First-principles data

At the rev-vdW-DF2 level, Al centre with 3 N(CH3)2 groups adsorbed at the Al/Co-terminated (110) face of CoAl shows a smallest bond length between Al of the adsorbate and Co of the surface of 2.38 angstrom, a shortest Al_ads–Al_surf distance of 2.88 angstrom, a smallest bond length between N of the adsorbate and Al of the surface of 2.06 angstrom, a maximum Al–N bond distance in the adsorbate of 2.00 angstrom and a maximum C–N bond distance in the adsorbate of 1.48 angstrom.
At the rev-vdW-DF2 level, Al(iPr-amd)(CH3) adsorbed on Co(0001) (iPr-amd: N,N'-diisopropylacetamidinate) shows a smallest bond length between Al of the adsorbate and Co of the surface of 2.42 angstrom, a smallest bond length between N of the adsorbate and Co of the surface of 2.23 angstrom, a maximum Al–C bond distance in the adsorbate of 2.43 angstrom, a maximum C–C bond distance in the adsorbate of 1.53 angstrom, a maximum Al–N bond distance in the adsorbate of 2.00 angstrom and a maximum C–N bond distance in the adsorbate of 1.49 angstrom.